Simulation summary

MACE-MPA-0 (machine-learned potential) predicts that Hf8In in I4/mmm, tetragonal has a bulk modulus of 113 GPa.
TPSS predicts that TiHfGaAl in Pmmm (on the lattice of TiNbGaAl) has a density of states within about 0.2 eV of the Fermi level of 0.666 states/eV per atom and a mean Fermi velocity of 4.741 10⁵ m/s.
AM05 gives Hf3CuZn2 in P4/mmm a density of states within about 0.2 eV of the Fermi level of 0.862 states/eV per atom.
vdW-DF3-opt1 predicts that Cu4Zr2Se3S3 in Cm, monoclinic (-3% biaxial strain parallel to (001)) has a computed band gap of 0.24 eV.
DFT (r2SCAN) gives Pb2Hg2Zn3Te7 in R3m, rhombohedral (in the unit cell of Cd2Hg2Zn3Te7) a lowest optical phonon at the zone centre (negative if imaginary) of -26.48 cm⁻¹.
DFT (LDA) predicts that zinc-blende gallium bismide in F-43m, cubic has a computed band gap of 0.00 eV.
DFT (PBEsol) gives SrInP in P3m1, trigonal an energy of formation of -0.68 eV/atom.
rVV10 predicts that YHTe2 in P21/m has a hole mass (harmonic mean over directions) of 0.354 m_e, a shear modulus (Hill average) of 13.98 GPa, a Young's modulus (Hill average) of 34.81 GPa, a highest zone-centre vibration of the computed cell of 1985 cm⁻¹ and a Poisson's ratio (Hill average) of 0.245.
r²SCAN+D3(BJ)-ATM predicts that La2Y2TeSe3At4 in Cm (remark: doubtful) has a mean electron mass of 1.89 m_e.
hybrid DFT (HSE06) predicts that RuCo2Ga3 in P4/mmm, tetragonal has a computed band gap of 0.00 eV.
DFT (PBEsol) gives TiIrZn2 in F-43m, cubic a density of states within about 0.2 eV of the Fermi level of 0.773 states/eV per atom, a mean Fermi velocity of 3.185 10⁵ m/s, a shear modulus (Hill average) of 33.29 GPa, a Young's modulus (Hill average) of 94.00 GPa, an elastic constant C11 of 184.9 GPa and an elastic constant C12 of 174.1 GPa.
DFT (PBEsol) predicts that Mn6InGaC2 in Fm-3m, cubic (uniaxially strained by -2% along [001]) has a density of states within about 0.2 eV of the Fermi level of 0.771 states/eV per atom, a spin polarisation near the Fermi level of -39.32 %, a largest spin moment on one atom of 1.279 μB, an energy relative to the unstrained cell of 5.837 meV/atom and a uniaxial stress, positive in tension of -8.750 GPa.
HISS predicts that Ti2MoAl3 in P2/m has a computed band gap of 0.00 eV.
DFT (PBEsol) predicts that CaGeP2O8 in C2/m, monoclinic (remark: without LO-TO splitting) has a top optical phonon of 1194 cm-1.
DFT (LDA) predicts that CaAu2AgZn2 in P-3m1, trigonal has a computed band gap of 0.00 eV.
DFT (PBEsol) gives Ba2YAgO4 in P4/mmm a volume of 19.7 Å³/atom.
MACE-MPA-0 (machine-learned potential) predicts that ZrWN in P31m has an energy of formation of -0.70 eV/atom.
DFT (r2SCAN) gives SrPbV2O8 in P-3, trigonal a computed smallest direct gap of 2.913 eV.
BLYP+D3(BJ) predicts that InGa2Al2P5 in I-4m2, tetragonal has a computed band gap of 1.49 eV.
PET-MAD-S 1.6 (machine-learned potential) predicts that CsBa2TlI6 in R3, rhombohedral has a bulk modulus of 12 GPa.
DFT (r2SCAN) gives Cd6Se3STe2 in C2, monoclinic an energy of formation of -0.69 eV/atom.
hybrid DFT (HSE06) gives WPd3 in I4/mmm (on the lattice of NbPd3) a lowest optical phonon at the zone centre (negative if imaginary) of 101.5 cm⁻¹.
PET-OMAD-S (machine-learned potential) predicts that Ca2Ge2PAs3 in C2 has a volume of 24.4 Å³/atom.
DFT (PBEsol) predicts that VRh7 in Fm-3m (remark: without LO-TO splitting) has a top optical phonon of 265 cm-1.
r²SCAN+D3(BJ) gives HfZrSe10 in Amm2, orthorhombic a volume of 26.1 Å³/atom.
MGGAC predicts that Mg2Cd3ZnSe6 in C222, orthorhombic has a mean electron mass of 0.20 m_e.
LDA+U gives Mg2ZnCdS4 in I-4, tetragonal a static permittivity of 7.7.
DFT (r2SCAN) predicts that TiMo in Amm2, orthorhombic has a lattice constant a of 4.433 Å, a lattice constant b of 6.412 Å, a lattice constant c of 8.965 Å, a density of 7.498 g/cm³ and a mean distance to the nearest neighbour of 2.699 Å.
vdW-DF-cx gives CaAuAl6 in P4/mmm a volume of 19.7 Å³/atom.
hybrid DFT (HSE06) predicts that ScPOTeSe2 in P1, triclinic (in the unit cell of AlPOTeSe2) has a computed band gap of 1.65 eV.
MS-B86bl predicts that Zr2MoAu in Fm-3m, cubic has an energy of formation of -0.32 eV/atom.
hybrid DFT (HSE06) predicts that Ag3NbS4 in I-43m, cubic has a computed smallest direct gap of 2.031 eV.